1. L12 CrPt3 in Pm-3m, Al substituting for Cr, 1 in 8: r²SCAN a 3.896 Å, average nearest-neighbor distance at the 12-coordinate dopant site 2.744 Å, atomic volume change ΔΩ/Ω0 0.129 %
2. CrB-type scandium monosilicide in Cmcm, substitutional Ti on the Sc site (TiSc), 1 out of 14: r²SCAN a 3.965 Å, lattice constant b 9.859 Å, c lattice constant 3.659 Å, average nearest-neighbor distance at the 7-coordinate dopant site 2.749 Å, atomic volume change ΔΩ/Ω0 -1.391 %
3. Sn6As2Se3S in P-1: r²SCAN a 4.145 Å, lattice constant b 8.322 Å, c lattice constant 9.324 Å
4. Ba2Bi in I4/mmm: r²SCAN a 5.314 Å, c lattice constant 19.26 Å, calculated density 5.905 g/cc, nearest-neighbor distance averaged over all atoms 3.627 Å, min. internuclear distance 3.586 Å
5. ordered TiV4Ge0.5Si2.5 in P1: r²SCAN a 4.694 Å, lattice constant b 7.136 Å, c lattice constant 7.136 Å
6. ordered Hf0.5Zr0.5SSe in P2/m: r²SCAN+D3(BJ) a 6.414 Å, lattice constant b 3.709 Å, c lattice constant 12.12 Å
7. Ca3CoIn3Sn2 in P-62m, substitutional Mg on the Sn site (MgSn), 1 out of 6: r²SCAN a 8.018 Å, c lattice constant 3.976 Å, average nearest-neighbor distance at the 9-coordinate dopant site 3.198 Å, atomic volume change ΔΩ/Ω0 0.128 %
8. scheelite-type BaWO4 in I41/a, Ge substituting for W, 12.5% Ge: r²SCAN a 5.635 Å, c lattice constant 12.70 Å, average nearest-neighbor distance at the 4-coordinate dopant site 1.757 Å, atomic volume change ΔΩ/Ω0 -0.168 %
9. Sc3MnS6 in R3, substitutional Hf on the Sc site (HfSc) (site 1 of 3), 1 out of 9: r²SCAN a 6.381 Å, c lattice constant 17.46 Å, average nearest-neighbor distance at the 6-coordinate dopant site 2.541 Å, atomic volume change ΔΩ/Ω0 0.792 %
10. ordered InTe0.5Se0.375S0.125 in P3m1: rVV10 a 4.260 Å, c lattice constant 33.88 Å
11. In3Te4 in C2/m: r²SCAN+D3(BJ) a 7.405 Å, lattice constant b 4.278 Å, c lattice constant 13.96 Å, calculated density 6.524 g/cc, nearest-neighbor distance averaged over all atoms 2.933 Å, mean interatomic distance between tellurium and its 3 nearest neighbouring atoms 2.946 Å
12. TaWSSe3 in Cm, substitutional vanadium on the Ta site (next to 1 S and 5 Se), 1 out of 4: rVV10 a 26.47 Å, lattice constant b 3.379 Å, c lattice constant 5.846 Å, average nearest-neighbor distance at the 6-coordinate dopant site 2.539 Å, atomic volume change ΔΩ/Ω0 -0.914 %
13. calcium metagermanate perovskite in Pnma, substitutional Se on the Ge site (SeGe), 1 out of 8: HSE a 5.328 Å, lattice constant b 7.489 Å, c lattice constant 5.286 Å, average nearest-neighbor distance at the 6-coordinate dopant site 1.983 Å, atomic volume change ΔΩ/Ω0 2.109 %
14. Pt5Sn2 in P4/mmm, substitutional Bi on the Sn site (BiSn) (12-fold site), x_Bi = 25%: r²SCAN a 4.033 Å, c lattice constant 7.712 Å, average nearest-neighbor distance at the 12-coordinate dopant site 2.890 Å, atomic volume change ΔΩ/Ω0 2.104 %
15. TiHf4NbC6 in P3m1: r²SCAN a 3.229 Å, c lattice constant 15.79 Å
16. manganese distannide in I4/mcm, substitutional Lu on the Sn site (LuSn), 1 out of 16: r²SCAN a 6.762 Å, c lattice constant 5.658 Å, average nearest-neighbor distance at the 15-coordinate dopant site 3.291 Å, atomic volume change ΔΩ/Ω0 0.490 %